## YZnPS [#166], two-dimensional crystal, 1 layer
r2SCAN+D3(BJ) results
hole conductivity effective mass (directional harmonic mean): 0.227 m_e